calcium carbide (CaC2) (space group I4/mmm, #139), neutral C vacancy defect, calculated in a cell of 48 atoms | r²SCAN (remark: doubtful: the moment doesn't fit the electron count, so bands are partly filled on this k-mesh) | computed widest DOS gap near the Fermi level EF: 1.656 eV | computed E_LUMO − E_HOMO: 0.000 eV
In4Ga3As7 (space group P1) | HSE | computed widest DOS gap near the Fermi level EF: 0.736 eV | computed E_LUMO − E_HOMO: 0.736 eV
β-GaS, Hg atom occupying a Ga lattice site, 25% Hg substitution | r²SCAN+D3(BJ) (remark: doubtful) | computed widest DOS gap near the Fermi level EF: 1.262 eV; vs lab value: undoped GaS (P63/mmc): band gap = 2.5 eV
8H-ZnS, P atom occupying a S lattice site (site 4 of 4), 12.5% P substitution | PBE+D3(BJ) | computed widest DOS gap near the Fermi level EF: 1.003 eV | computed E_LUMO − E_HOMO: 0.000 eV; vs lab value: undoped ZnS (8H, P63mc): band gap = 3.83 eV
In2GeSiO7 (space group Cm), neutral In vacancy, 33-atom cell | GGA-PBEsol | computed widest DOS gap near the Fermi level EF: 2.123 eV | computed E_LUMO − E_HOMO: 0.000 eV
NbVO5 (space group Cm), Sn substituting for Nb, 1 in 4 | GGA-PBEsol (remark: doubtful) | computed widest DOS gap near the Fermi level EF: 1.661 eV
barium calcium tungsten oxide (BaCaW2O8) (space group I-4, #82), neutral O vacancy defect (site 1 of 2), calculated in a cell of 24 atoms | HSE06@PBE | computed widest DOS gap near the Fermi level EF: 3.136 eV | computed E_LUMO − E_HOMO: 2.561 eV
scandium bismuth iron oxide (ScBi2FeO6) (space group R3, #146) | GGA-PBEsol | computed widest DOS gap near the Fermi level EF: 0.834 eV | computed E_LUMO − E_HOMO: 0.834 eV
NaMgVO4 (space group Cmcm), neutral V-on-Mg antisite, 28-atom cell | GGA-PBEsol | computed widest DOS gap near the Fermi level EF: 2.608 eV | computed E_LUMO − E_HOMO: 0.315 eV
indium gallium aluminum phosphide (In2GaAl2P5) (space group R3m, #160), Zn atom occupying an In lattice site (site 1 of 2), site fraction 1/8 | PBE+D3(BJ) | computed widest DOS gap near the Fermi level EF: 1.229 eV | computed E_LUMO − E_HOMO: 0.000 eV
Al4PAs3 (space group Amm2, #38), C atom occupying an As lattice site (site 2 of 2), 16.7% C substitution | BLYP | computed widest DOS gap near the Fermi level EF: 1.197 eV | computed E_LUMO − E_HOMO: 0.000 eV
Ga3PO7 (space group R3m, #160), neutral Ga vacancy defect, calculated in a cell of 33 atoms | GGA-PBE | computed widest DOS gap near the Fermi level EF: 3.364 eV | computed E_LUMO − E_HOMO: 0.000 eV